Calculated properties

[hybrid DFT (HSE06)] O vacancy with added S near the amorphous SiO2/amorphous InGaZnO4 interface (model 2), distance from interface 1 into the amorphous SiO2: 1.7 Å (remark: one site in one model; includes a wider rearrangement of the stack; not checked against measurements): passivation reaction energy (negative if exothermic) exchanging atoms with orthorhombic S8 (Fermi level at mid-gap of amorphous InGaZnO4) = -0.89 eV, passivation energy by reaction with H2S and release of H2, negative if exothermic, Fermi level at midgap of amorphous InGaZnO4 = -0.46 eV
[DFT (r2SCAN)] gadolinium and tantalum co-doped HfO2, monoclinic P21/c polymorph, 12.5% and 12.5% of cation sites respectively, stress-free, Hf24Gd4Ta4O64 SQS supercell, one configuration (remark: not checked against measurements): ε∞ (mean) = 4.64
[RPBE at r2SCAN's lattice] Si, Ge–Si complex (Ge_Si–Si_i), Cs geometry, charge q = 0: length of the defect's shortest silicon–silicon bond in a supercell of 64 sites with one k-point = 2.316 Å
[ωB97M-V//ωB97X-D3(BJ)] gas-phase reaction Hf(CH3O)3Cp + SiH3NHSiH3 → Hf(N(SiH3)2)(CH3O)3 + CpH, second reactant: a molecular model of an imide bridge; surface modeled: silicon nitride: κ_Eckart (highest TS, 100 °C) = 3, κ_Eckart (highest TS, 200 °C) = 1.9, κ_Eckart (highest TS, 300 °C) = 1.5, κ_Eckart (highest TS, 400 °C) = 1.4
[ωB97M-V/SMD//B3LYP-D4 with no outer waters] aqueous-phase complex formation equilibrium [In(H2O)6]³⁺ + H3SiO4⁻ ⇄ [In(H3SiO4)(H2O)5]²⁺ + H2O, ligand, in any protonation state: silicate (remark: this method missed its lab check; the method's mean absolute error on like measurements is 8.1 log units): log stability constant (log₁₀ K) at 25 °C = 17.2, standard Gibbs free energy change for the reaction at 25 °C = -98.2 kJ mol⁻¹
[CCSD(T)//PBE0-D3(BJ)] gas-phase reaction ZnMe(NHtBu) → ZnMe(NH2) + Me2C=CH2 (remark: not checked against measurements): one-step enthalpic barrier at 298 K = 269.6 kJ mol⁻¹
[RPBE//rev-vdW-DF2] reaction ZrCp2* + H* → Zr(Cp)* + CpH* on Si-terminated ZrSi2(021) (axes c < a < b) (remark: this method puts whole depositions too far uphill): reaction energy at infinite separation of the adsorbed species = -0.06 eV
[rev-vdW-DF2//r2SCAN+rVV10] bare Ru(0001), reaction Ti(NMe2)4 → Ti(NMe2)3* + NMe2* (Ti(NMe2)4 = tetrakis(dimethylamido)titanium), 1.01 nm² cell (remark: r2SCAN+rVV10 missed its lab check on barriers): ETS − E(separated reactants) = -2.31 eV